Crystal & Symmetry & System & Theory & Remark & Result \\
\hline
one adsorbed Mg atom on an W(110) substrate & - & unreacted with the surface & r2SCAN+rVV10 & this method missed its lab check & energy released on adsorbing a free atom from vacuum (positive if exothermic) 2.43 eV \\
Ge$_6$Lu$_4$Ru$_7$ & Im-3m & r2SCAN structure & LAK + Boltzmann transport with a constant mean free path & not checked against measurements & transverse orbital magnetoresistance ratio averaged over three axes for field times mean free path of 100 T nm 4.0 %; transverse orbital magnetoresistance ratio averaged over three axes for field times mean free path of 1000 T nm 79 %; orbital magnetoresistance with field parallel to current (average of three axes, B times mean free path = 100 T nm) 2.2 %; orbital magnetoresistance with field parallel to current (average of three axes, B times mean free path = 1000 T nm) 21 % \\
zinc-blende GeSi & F-43m & Nb on Si's site, ordered model, charge -1, 2 unpaired electrons & HSE06 (partly with r2SCAN force constants) + T-matrix & not checked against measurements; leaves out scattering by the defect's spin or reorientation; from a small supercell, whose images affect the defect strongly; the real, disordered material conducts heat much less well & phonon frequency at the scattering resonance 2.0 THz \\
the gas-phase dissociative electron attachment e⁻ + GeHI3 → GeHI2 + I⁻ & - & - & CCSD(T)//ωB97X-D3(BJ) & not checked against measurements & 0 K thermochemical threshold energy -0.44 eV \\
bimolecular gas-phase addition step HI + WO$_2$Cl$_2$ → WO(OH)Cl$_2$I & - & - & ωB97X-D3(BJ) & - & ΔS‡ (298 K, 1 bar, singlet path, vs. separated reactants) -147.1 J/(mol K); ZPE correction to the singlet barrier height measured from the isolated reactants -0.3 kJ/mol \\
rock salt MgO & - & fluorine–nitrogen defect pair (F$_\text{O}$–N$_\text{O}$), in its lowest form at each charge & r2SCAN & the pair may not be bound; one charge would lose its carrier to a band; not checked against measurements & charge-state transition level (+2/+1) referenced to the VBM -0.02 eV; shift per unit pressure of the (+2/+1) defect level measured from the valence band edge, E$_T$ − E$_V$ -16 meV/GPa; pressure derivative of the (+2/+1) level depth below the conduction-band minimum 77 meV/GPa \\
amorphous InGaZnO4 (cooled at 270 K/ps) & - & O atom (bonded to 2 In, 1 Ga and 1 Zn at 1.90 to 2.35 Å), defect-free, quenched sample 5 & HSE06 on r2SCAN geometries & such values missed their lab check; a learned potential made the glass & NQCC C_Q for ¹⁷O 2.08 MHz \\
one Re atom on a free-standing 1H-MoS$_2$ monolayer with an S tetravacancy, two adjacent sites vacant in both the top and bottom faces & - & - & r2SCAN+rVV10 & this method missed its lab check; a second code binds it more weakly & −ΔE$_{ads}$ at the most stable site, relative to the free atom 5.91 eV; transition-state energy for penetration relative to the free atom -3.96 eV \\